First-principles data

Crystal & Space group & System & Theory & Result \\
\hline
monoclinic hafnia & - & C$_\text{O}$ & the study of a defect (r2SCAN, along one configuration coordinate) & full width at half height of the defect luminescence band at 300 K 0.72 eV; total Huang-Rhys (HR) factor of the defect centre 13.3 \\
GaCdAgTe$_3$(111) slab & Cc & - & r2SCAN+rVV10 & surface formation energy 0.5 J/m² \\